MgZnSi2O6 in C2/c; HSE12; calculated bandgap energy 6.54 eV
Sc9ZrAl2 in #123, point defect Cd_Al, 1 out of 4; r2SCAN; unit cell dimension a 4.478 Å; lattice constant c 13.65 Å; ⟨d⟩ from the doped site to its 12 NNs 3.191 Å; ΔV/V (per-atom volumes) 0.895 %
FeNi6 in #148, (10-11) facet, slab thickness = 12.3 Å; r2SCAN+rVV10; density of states within about 0.2 eV of the Fermi energy 0.986 states/eV per atom; spin polarisation in the vicinity of the Fermi level -69.43 %; largest atomic spin magnetic moment 3.157 μB
Co2PdNi in P-6m2, (11-20) surface, 5.1 Å film; HISS (remark: doubtful: the cells may be in different spin or electronic states, so their differences needn't come from the stated change); density of states within about 0.2 eV of the Fermi energy 0.164 states/eV per atom; spin polarisation in the vicinity of the Fermi level 54.00 %; largest atomic spin magnetic moment 2.359 μB
Sc2InAl3N6 in Pmm2, Cd substituting for Al (site 3 of 3), 1 in 12; PBEsol (remark: doubtful: the moment doesn't fit the electron count, so bands are partly filled on this k-mesh); total magnetic moment per cell 0.778 μB; largest atomic spin magnetic moment 0.121 μB
Sc2Rh5CuB2 in P4/mbm; SCAN+rVV10; density of states within about 0.4 eV of the Fermi energy 0.468 states/eV per atom
As2S3 in #62; LDA; calculated maximum gap around the Fermi energy 1.000 eV; calculated occupied-unoccupied gap 1.000 eV [observed: As2S3 (amorphous): optical gap 2.5 eV (10 K)]
WSi4C5 in #156, point defect Ge_Si (site 2 of 4), 1 out of 16; SevenNet-l3i5 (machine-learned potential); ΔE_sub 1.47 eV
Cs2ZrI3Cl3 in #42, point defect Te_Cl (site 2 of 2), dopant: Te, 8.33%; AM05 (remark: doubtful); calculated maximum gap around the Fermi energy 1.141 eV
Y4PdAg2Ga in #166, (10-10) facet, slab thickness = 7.2 Å; r2SCAN+D3(BJ)+SOC (remark: doubtful: it includes the strain energy of another functional's geometry); γ_surf 1.40 J/m^2
Ca2Pd4ZnSb3 in #115, point defect V_Sb^{0} (4-fold site), supercell size: 30 atoms; PBEsol; density of states within about 0.4 eV of the Fermi energy 0.511 states/eV per atom
Y3CuSiSe7 in P63, neutral Se interstitial, 24-atom cell, from the pure elements; PBEsol; formation energy E_f 1.87 eV
Zr3Co8In in #156, point defect Hf_Zr (next to 12 Co and 4 Zr), dopant: Hf, 16.7%; PBEsol+DMFT; largest screened d-shell local moment in the paramagnetic phase 0.347 μB; maximum equal-time d-shell moment 1.489 μB
Fe2AlCd11 in Cm; PBEsol; volume per atom 19.2 Å^3/atom
Ge2PtS2Te2 in #12; r2SCAN; conduction-band effective mass 0.18 m0
MoSi in P4/nmm, neutral H interstitial, 32-atom cell, Mo-rich; r2SCAN-L (remark: doubtful: it includes the strain energy of another functional's geometry); formation energy E_f 0.43 eV